compound, space group, case, method, remark, quadrupole coupling eQVzz/h of ¹⁷O [MHz], net spin on the atom (in its Voronoi cell) [electrons]
monoclinic ZrO2, P21/c, "N on O's site next to Y on Zr's site, charge -1, spin 1/2, on the O site with 4 Zr at a mean 2.21 Å, about C1 symmetry, nucleus: O with 4 Zr at 2.14 to 2.34 Å, 2.62 Å from the atom with the most spin", r2SCAN on HSE06 geometries, this charge is never the stable one, -0.82, 0.034
ferroelectric orthorhombic HfO2, -, "complex of C substituting for O and an O vacancy defect, charge +3, spin 1/2, on the O site with 3 Hf at a mean 2.10 Å and the O site with 4 Hf at a mean 2.18 Å, about C1 symmetry, nucleus: O with 1 C at 1.40 Å and 3 Hf at 2.07 to 2.61 Å, 1.4 Å from the atom with the most spin", r2SCAN on HSE06 geometries, the electron may be partly the host's own, -7.10, 0.103